With MACE-MPA-0 (machine-learned potential), we obtain for a tin atom occupying a cobalt lattice site (Sn<sub>Co</sub>) (site 1 of 2) in dicobalt silicide (Co<sub>2</sub>Si) in Pnma (site fraction 1/16) a substitution energy of 2.2 eV.